DFT results

| crystal | system | functional | remark | squared thickness-mode coupling factor k_t² [%] |
|---|---|---|---|---|
| Zn and Ti co-doped wurtzite GaN (16.7% and 16.7% of cation sites, respectively) | (0001) thin film under +2% biaxial strain, one quasirandom Ga32Zn8Ti8N48 supercell | r2SCAN+rVV10 | not checked against measurements | 5.5 |
| Yb-doped wurtzite GaN with Yb on 33.3% of cation sites | 0 GPa, Ga32Yb16N48 quasirandom supercell, single configuration | DFT (PBEsol) | not checked against measurements | 11.4 |
| wurtzite ZnO with Li on 4.17% of the cation sites and Al on 4.17% of the cation sites | stress-free, one quasi-random Zn44Li2Al2O48 cell | DFT (r2SCAN) | not checked against measurements | 7.9 |
| Hf-substituted wurtzite Al0.75Sc0.25N (cation-site fraction 6.25%) with compensating cation vacancies (cation-site fraction 2.08%) | (0001) thin film under -1% biaxial strain, one quasirandom Al32Sc12Hf3N48 supercell | DFT (LDA) | the same calculation in r2SCAN+rVV10 missed its lab check | 21.0 |
| wurtzite GaN with Mg on 12.5% of the cation sites and Hf on 12.5% of the cation sites | stress-free, one quasi-random Ga36Mg6Hf6N48 cell | hybrid DFT (HSE06) | not checked against measurements | 7.1 |
| Zr-substituted wurtzite AlN (cation-site fraction 6.25%) with compensating cation vacancies (cation-site fraction 2.08%) | (0001) thin film under -3% biaxial strain, one quasirandom Al44Zr3N48 supercell | r2SCAN+rVV10 | this method missed its lab check | 9.4 |
| Zn and Mo co-doped wurtzite GaN (12.5% and 4.17% of cation sites, respectively) | 0 GPa, Ga40Zn6Mo2N48 quasirandom supercell, single configuration | hybrid DFT (HSE06) | not checked against measurements | 1.2 |
| Sc-doped wurtzite AlN with Sc on 25% of cation sites | (0001) thin film under 0% biaxial strain, one quasirandom Al36Sc12N48 supercell | DFT (PBEsol) | the same calculation in r2SCAN+rVV10 missed its lab check | 18.1 |